Simulation summary

PBE0-D3(BJ)/SMD//B3LYP-D4 predicts that the aqueous cleavage of the Si-O bond of Si(CH3)2-O in the ring Si(CH3)2O(SiH2O) (a cluster model of a low-k organosilicate) by HF with H3O⁺ (3 further explicit waters, etchant at 1 mol/L, its parts already together, associative path) (remark: this method missed its lab check; in ωB97M-V/SMD it lies below a neighboring minimum, so is no barrier from that side) has a Gibbs free energy change from the isolated reactants to the second transition state (hydrogen transfer) at 25 °C of 34.9 kJ mol⁻¹.
ωB97M-V/SMD//B3LYP-D4 predicts that Si-H bond oxidation by H2O2 together with NH3 in water, with the Si(OSiH3)(SiH3)2-H cluster representing silicon's native oxide (stepwise oxidation by 1 molar preassociated etchant with 3 added explicit waters) (remark: this method missed its lab check; probably too high, as this functional overestimates saddles with a long O-O bond) has a G(TS2) − G(separated reactants) for H–O bond making, Si–H and O–O bond breaking and H transfer at 25 °C of 82.5 kJ mol⁻¹.
DLPNO-CCSD(T)/CBS//B3LYP-D4 plus ωB97M-V/SMD solvation predicts that the aqueous cleavage of the Si-Ge bond of SiH2(GeH3)-GeH3 (a cluster model of SiGe) by F⁻ (2 further explicit waters, etchant at 1 mol/L, associative path) (remark: this method missed its lab check; no saddle was found, so a constrained structure stands in for it; in ωB97M-V/SMD it lies below a neighboring minimum, so is no barrier from that side) has a ΔG of TS2 vs. separated reactants (Si–Ge cleavage, 25 °C) of 53.7 kJ mol⁻¹.
LC-ωPBE-D3(BJ)/SMD//B3LYP-D4 gives H3PO4-assisted hydrolysis of the Si–N bond in the SiCN cluster model Si(OH)3-N(CH3)SiH3 in aqueous solution (with 3 extra explicit water molecules and 1 M etchant, via an associative route) (remark: this method missed its lab check; in ωB97M-V/SMD it lies below a neighboring minimum, so is no barrier from that side) a Gibbs free energy change from the isolated reactants to the second transition state (hydrogen transfer) at 25 °C of 10.1 kJ mol⁻¹ and a ΔG‡ for Si-N bond cleavage via TS3 measured from the separated reactants at 25 °C of 21.2 kJ mol⁻¹.
LC-ωPBE-D3(BJ)/SMD//B3LYP-D4 predicts that Si–H bond scission in SiH2(OH)-H by F⁻(aq) (with 3 extra explicit water molecules and 1 M etchant, via an associative route) (remark: this method missed its lab check; no saddle was found, so a constrained structure stands in for it; in ωB97M-V/SMD it lies below a neighboring minimum, so is no barrier from that side) has a ΔG of TS2 vs. separated reactants (Si–H cleavage, 25 °C) of 90.3 kJ mol⁻¹.
LC-ωPBE-D3(BJ)/SMD//B3LYP-D4 predicts that the aqueous-phase hydrolysis of the Si-O linkage by water in the Si(OH)2F-OSiH3 cluster representing SiO2 (microsolvated by 2 additional waters, in pure water, associative channel) (remark: this method missed its lab check; in ωB97M-V/SMD it lies below a neighboring minimum, so is no barrier from that side) has a Gibbs free energy change from the isolated reactants to the second transition state (hydrogen transfer) at 25 °C of 56.5 kJ mol⁻¹ and a Gibbs free energy of TS3 (H transfer) relative to the separated reactants at 25 °C of 55.2 kJ mol⁻¹.
ωB97M-V/SMD//B3LYP-D4 predicts that Si–Ge bond cleavage in SiH2(GeH3)-GeH3 (a cluster model of SiGe) by NH2O⁻ in aqueous solution (with 3 extra explicit water molecules and 1 M etchant, via an associative route) (remark: this method missed its lab check; no saddle was found, so a constrained structure stands in for it; in ωB97M-V/SMD it lies below a neighboring minimum, so is no barrier from that side) has a ΔG of TS2 vs. separated reactants (Si–Ge cleavage, 25 °C) of 8.4 kJ mol⁻¹.
r2SCAN-D4/SMD//B3LYP-D4 gives the aqueous cleavage of the Si-O bond of Si-OH at a corner of the cage Si4O6, whose other corners bear H (a cluster model of SiO2) by water (microsolvated by 3 additional waters, in pure water, associative channel) (remark: this method missed its lab check; in ωB97M-V/SMD it lies below a neighboring minimum, so is no barrier from that side) a Gibbs free energy change from the isolated reactants to the second transition state (hydrogen transfer) at 25 °C of 27.5 kJ mol⁻¹ and a Gibbs free energy of TS3 (H transfer) relative to the separated reactants at 25 °C of 28.4 kJ mol⁻¹.
r2SCAN-D4/SMD//B3LYP-D4 predicts that the aqueous cleavage of the Ti-N bond of Ti(OH)3-NHTi(OH)3 (a cluster model of the oxidised surface of a nitride of Ti) by acetic acid (3 further explicit waters, etchant at 1 mol/L, a path on which the metal first binds the new group) (remark: this method missed its lab check; no saddle was found, so a constrained structure stands in for it; includes the metal's uptake of water; the metal may hold too few waters; forms with a further bridge, which can be much lower, were left out) has a ΔG of TS2 vs. separated reactants (Ti–N cleavage, 25 °C) of -34.3 kJ mol⁻¹.
ωB97M-V/C-PCM//B3LYP-D4 gives the Cd(OH)(H2O)2-TeH + Br2 reaction in water (Cd–Te bond oxidation, cluster model of CdTe) (stepwise oxidation mechanism, 3 additional explicit waters, etchant concentration 1 mol/L) (remark: this method missed its lab check; no saddle was found, so a constrained structure stands in for it; in ωB97M-V/SMD it lies below a neighboring minimum, so is no barrier from that side; a structure keeps a stray imaginary mode; includes the metal's uptake of water; the metal may hold too few waters) a relative Gibbs energy of TS2 (Br-Br cleavage, 25 °C, separated reactants = 0) of -78.3 kJ mol⁻¹.
ωB97M-V/C-PCM//B3LYP-D4 gives Hf–O bond cleavage by HCl in the hafnium silicate cluster model HfF3-OSi(OH)3 in aqueous solution (reactants plus 3 explicit H2O, preformed etchant complex conc. 1 M, incoming group attaches to the metal first) (remark: this method missed its lab check; in ωB97M-V/SMD it lies below a neighboring minimum, so is no barrier from that side; includes the metal's uptake of water; the metal may hold too few waters; forms with a further bridge, which can be much lower, were left out) a Gibbs free energy change from the isolated reactants to the second transition state (hydrogen transfer) at 25 °C of -105.4 kJ mol⁻¹.
ωB97M-V/SMD//B3LYP-D4 predicts that aqueous Si-N acid hydrolysis of SiF3-NHSi(NH2)3 (SiN cluster model) with H3O⁺ (with 3 extra explicit water molecules and 1 M etchant, via an associative route) (remark: this method missed its lab check; in ωB97M-V/SMD it lies below a neighboring minimum, so is no barrier from that side) has a Gibbs free energy change from the isolated reactants to the second transition state (hydrogen transfer) at 25 °C of -23.9 kJ mol⁻¹.
r2SCAN-D4/SMD//B3LYP-D4 predicts that the aqueous cleavage of the Si-Si bond of Si(OH)F-Si on an edge of a ten-atom cage cut from silicon and capped with H, as on a (100) face (a cluster model of silicon) by acid hydrolysis with H3O⁺ (with 3 extra explicit water molecules and 1 M etchant, via an associative route) (remark: this method missed its lab check; in ωB97M-V/SMD it lies below a neighboring minimum, so is no barrier from that side; probably too high, as the hydronium must stay beside the bond) has a Gibbs free energy change from the isolated reactants to the second transition state (hydrogen transfer) at 25 °C of 84.6 kJ mol⁻¹ and a G(TS4) − G(separated reactants) at 25 °C (TS4 involving 2 H transfers) of 93.6 kJ mol⁻¹.
LC-ωPBE-D3(BJ)/SMD//B3LYP-D4 predicts that the aqueous oxidation of the Cd-Se bond of Cd(OH)(H2O)2-SeH (a cluster model of CdSe) by Br2 (3 further explicit waters, etchant at 1 mol/L, multistep oxidation) (remark: this method missed its lab check; no saddle was found, so a constrained structure stands in for it; in ωB97M-V/SMD it lies below a neighboring minimum, so is no barrier from that side; includes the metal's uptake of water; the metal may hold too few waters) has a relative Gibbs energy of TS2 (Br-Br cleavage, 25 °C, separated reactants = 0) of -55.1 kJ mol⁻¹.
ωB97M-V/C-PCM//B3LYP-D4 gives Ti-N scission by HF at an oxidized Ti nitride surface (aqueous, cluster model Ti(OH)3-NHTi(OH)3) (extra explicit waters: 3, etchant: 1 M, path: new group binds to the metal first) (remark: this method missed its lab check; no saddle was found, so a constrained structure stands in for it; includes the metal's uptake of water; the metal may hold too few waters; forms with a further bridge, which can be much lower, were left out) a ΔG of TS2 vs. separated reactants (Ti–N cleavage, 25 °C) of -57.7 kJ mol⁻¹.
PBE0-D3(BJ)/SMD//B3LYP-D4 predicts that the aqueous cleavage of the Si-O bond of Si(OH)2F-OH by HF2⁻ with NH4⁺ (with 3 extra water molecules treated explicitly, 1 mol L⁻¹ preassembled etchant, via an associative pathway) (remark: this method missed its lab check; in ωB97M-V/SMD it lies below a neighboring minimum, so is no barrier from that side) has a Gibbs free energy change from the isolated reactants to the second transition state (hydrogen transfer) at 25 °C of 13.1 kJ mol⁻¹.